We ran r2SCAN with HSE06 band edges on the N_O defect in monoclinic Sr5Ga6O14 (P2_1/c) (4e site (0.34, 0.24, 0.64)) and found that its luminescence band width at 300 K for capture of a hole by the defect with charge -1 is 0.62 eV.
When Ge on B's site in Mg3(BO3)2 (Pnnm) is calculated with r2SCAN with HSE06 band edges, the luminescence band width at 300 K for capture of a hole by the defect with charge -1 is 0.96 eV.
When the Co_Mg defect in tetragonal SrMgSbF (P4/nmm) is calculated with r2SCAN with HSE06 band edges (remark: further charges may be stable), the luminescence band width at 300 K for capture of a hole by the defect with charge -1 is 0.33 eV.
When Li vacancy in LiHo3Ge2O8F2 (C2/c) is calculated with r2SCAN with HSE06 band edges (remark: further charges may be stable), the spectral width of the emission at T = 300 K (e⁻ capture, initial q = 0) is 0.74 eV.
We ran r2SCAN with HSE06 band edges on Cr on Te's site in SrGeTeO6 (P312) (remark: further charges may be stable) and found that its luminescence band width at 300 K for capture of a hole by the defect with charge -1 is 0.60 eV.
We ran HSE06 on the Ta_Hf defect in orthorhombic-I hafnium dioxide (Pbca) and found that its luminescence band width at 300 K for capture of a hole by the defect with charge 0 is 0.65 eV.
When Li vacancy in LiAl(NH2)4 (P21/c) is calculated with r2SCAN+rVV10 with HSE06 band edges (remark: further charges may be stable), the spectral width of the emission at T = 300 K (e⁻ capture, initial q = 0) is 0.77 eV.
We ran r2SCAN with HSE06 band edges on the v_F defect in tetragonal SrCuTeF (P4/nmm) and found that its spectral width of the emission at T = 300 K (e⁻ capture, initial q = +1) is 0.40 eV.